Simulation summary

SnO2 (tetragonal, P42/mnm) with 3.12% F occupancy of the O site (1.7×10²¹ cm⁻³), periodic array of neutral dopants, at the undoped r2SCAN lattice, no spin-orbit coupling
functional: LAK on r2SCAN geometries
remark: the same calculation in HSE06 missed its lab check
computed change in the band gap on doping (between the host-like band edges): -0.084 eV

nitrogen on oxygen's site with extra hydrogen near the interface of amorphous SiO2 on amorphous InGaZnO4, model 2, 1.8 Å into the amorphous SiO2 from interface 1
functional: HSE
remark: one site in one model; shallow levels aren't counted; the passivant doesn't stay bonded at the defect
stable charge with the Fermi level at the VBM of amorphous InGaZnO4: 3 e
stable charge with the Fermi level at the CBM of amorphous InGaZnO4: 0.00 e

rocksalt magnesia, Ti_Mg center, charge +2, atom: Mg with 6 O at 2.05 to 2.15 Å, 3.0 Å from the defect
functional: r²SCAN
Bader charge of Mg (ground state): 1.67 e
change in the Bader charge of Mg (from the perfect crystal): 0.00 e

gas-phase ion-pair formation e⁻ + iPr → CH3CH⁺ (rearranged) + CH3⁻ + e⁻, parent molecule: isopropyl radical
functional: B2GP-PLYP-D3(BJ)//ωB97X-D3(BJ)
remark: not checked against measurements
thermochemical threshold energy at 0 K: 11.44 eV

Nb–Bi pair (neutral atoms, isolated), lowest electronic state found, relative to the separate atoms
functional: scalar-relativistic ωB97M-V
remark: not checked against measurements; lacks spin-orbit coupling, which matters here
interaction energy (1.1 Å apart): 197.5 eV
interaction energy (1.2 Å apart): 132.7 eV
interaction energy (1.3 Å apart): 90.17 eV
interaction energy (1.4 Å apart): 61.42 eV
interaction energy (1.5 Å apart): 41.47 eV
interaction energy (1.6 Å apart): 27.47 eV

reaction Ir(MeCp)(chd)* → Ir(cyclo[CH2CHCHCHCHCH])(MeCp)* + H* on Ir(111) precovered with 7.4 O per nm², 1.61 nm² cell, chd: 1,3-cyclohexadiene
functional: harmonic transition-state theory on optB88-vdW//rev-vdW-DF2
remark: the same calculation in rev-vdW-DF2 missed its lab check on clean surfaces' barriers; an adsorbed state may be short-lived; may be too fast, as any rise to the separated fragments isn't counted
log10 of the forward rate constant in s⁻¹ (200 °C): 10.6
log10 of the forward rate constant in s⁻¹ (300 °C): 11.0
log10 of the forward rate constant in s⁻¹ (400 °C): 11.4

BH2OH_ads on ruthenium (0001)
functional: detailed balance with unit sticking on RPBE//rev-vdW-DF2
remark: the same calculation in rev-vdW-DF2 missed its lab check on binding energies
log10 of the desorption rate constant in s⁻¹ (200 °C): 2.9
log10 of the desorption rate constant in s⁻¹ (300 °C): 5.4
log10 of the desorption rate constant in s⁻¹ (400 °C): 7.1

β-Si3N4(0001) with NH2 and NH coverages of 6.0 and 6.0 nm⁻², band of the antisymmetric C-H stretch of CH3 bonded to N (2 modes per cell) at the reacting site after the step N-H* + SiMe2(NMe2)2 → N-SiMe2(NMe2)* + HNMe2, 1.5 nm² cell
functional: rev-vdW-DF2
remark: not checked against measurements; the product may have lower forms
infrared intensity (per cell, field normal to the surface): 4.6 km/mol

gas-phase dissociation nOctSH → CH3CH2CH2CH2CH2CH2CH2 + CH2SH, parent molecule: 1-octanethiol
functional: CCSD(T)//ωB97X-D3(BJ)
remark: not checked against measurements
bond dissociation energy at 0 K: 3.54 eV

dipalladium silicide (P-62m), V_Pd center
functional: RPBE + transition-state theory with r2SCAN vibrations
remark: the same calculation in r2SCAN missed its lab check on diffusion in compounds; the vibrations may not be converged with the k-points; the crystal distorts easily, so it may depend on the cell; may be far off, as the crystal is nearly unstable
log10 of the defect's own diffusion coefficient in cm²/s at 300 °C (along c): -9.2

clean (110) surface of molybdenum, Cl atom (bonded to 3 Mo of the surface) of reacted ClF3 (split into Cl (on Mo) and 3 × F (on Mo)), coverage 0.89 per nm²
functional: r2SCAN+rVV10
remark: other products may be lower
shortest bond length Cl-Mo (to the surface): 2.50 Å
longest bond length Cl-Mo (to the surface): 2.57 Å
height above the adsorbate-free surface's top heavy atom: 1.9 Å

bare tungsten(110), (cyclopentadienyl)trimethoxohafnium adsorbed on a full inhibitor layer of bis(dimethylamino)dimethylsilane (bound by SiMe2(NMe2)2 → SiC4H12N* + C2H6N*; 1.3 per nm²), 1.48 nm² cell
functional: optB88-vdW//r2SCAN+rVV10
remark: not checked against measurements
molecular adsorption energy (negative if bound): -0.79 eV

an adlayer of N(CH3)2 on Si-terminated C49-TiSi2(021) (axes a < c < b), 1.36 nm² cell
functional: rev-vdW-DF2
work function (2.9 per nm²): 3.69 eV
mean Bader charge per adsorbate (2.9 per nm²): -0.75 e
work function (3.7 per nm²): 3.50 eV
mean Bader charge per adsorbate (3.7 per nm²): -0.76 e
work function (4.4 per nm²): 3.46 eV
mean Bader charge per adsorbate (4.4 per nm²): -0.76 e

an interstitial O2 molecule in amorphous In-Zn oxide (In:Zn = 1:2)
functional: HSE
remark: a learned potential made the glass; not checked against measurements, and a related check on crystals missed
standard deviation over sites beside voids of the effective correlation energy U: 0.45 eV

carbon-doped oxide (SiCOH) with two CH3 for every three Si (amorphous Si27C18O45H54 model), reaction Si-O + H2S → Si-SH + H-O of one molecule with one Si-O bond, at one 1.63 Å bond picked for a low transition state, with the attacked Si bonded to 3 O and 1 C, and the leaving O to 2 Si at an angle of 140° to the bond
functional: transition-state theory on r2SCAN+rVV10
remark: not checked against measurements; the glass is a bond-switching model; rough, as the saddle's unstable mode wasn't resolved; no tunnelling or back reaction
log10 of the prefactor in s⁻¹ (including the zero-point term, 25 °C): 10.3
log10 of the rate constant in s⁻¹ (once the molecule is beside the bond, 400 °C): -2.8
log10 of the rate per bond in s⁻¹ (in equilibrium with the gas at 1 bar, 400 °C): -6.6
log10 of the prefactor in s⁻¹ (including the zero-point term, 400 °C): 10.7
log10 of the rate constant in s⁻¹ (once the molecule is beside the bond, 900 °C): 3.1
log10 of the rate per bond in s⁻¹ (in equilibrium with the gas at 1 bar, 900 °C): -1.6

short-circuited Co(0001)/wurtzite AlN(0001)/Co(0001) capacitor, 8 cation planes thick, hcp Co strained to fit the film, abrupt single-domain model
functional: r2SCAN+rVV10
remark: not checked against measurements; an electrode reconstructed
out-of-plane polarization in the film's middle as a share of the bulk's: 100 %